Calculated properties

Ag$_{5}$Al, (11$\bar{2}$0)-oriented slab, t$_{film}$ ≈ 9 Å, surface ∥ parent {110}_cubic / HSE06 / calculated energy gap 0.0 eV
Ga4Al3As7 in Imm2, S substituting for As (site 4 of 7), 1 in 14 / SOGGA / calculated maximum bandgap in the neighbourhood of the Fermi energy 0.815 eV / calculated electronic gap between occupied and empty levels 0.000 eV
Bi$_{2}$CoTi$_{4}$ in I4/mcm, (101) slab, film thickness 6.5 Å / r²SCAN (remark: doubtful: it includes the strain energy of another functional's geometry) / surface energy 1.6 J/m^2
Pb$_{4}$SnTe$_{5}$ in Immm, (100) slab, film thickness 9.1 Å / LDA / conduction band minimum below the vacuum level 4.0 eV
Ta4Mo in I4/mmm, (001) surface, 8.2 Å film / r2SCAN+SOC / work function 3.9 eV
NiO$_{8}$Pt$_{3}$ in R$\bar{3}$m, two-dimensional crystal, layer number N = 1 / vdW-DF2 / conduction band minimum below the vacuum level 6.8 eV
GeSi$_{3}$W$_{2}$ in P2$_{1}$/m, (100) slab, film thickness 9.1 Å / HSE06 (remark: doubtful: it includes the strain energy of another functional's geometry) / surface energy 2.6 J/m^2
SbScY in P4/nmm, (100) slab, film thickness 4.3 Å / MS-PBEl (remark: doubtful: it includes the strain energy of another functional's geometry) / surface energy 1.1 J/m^2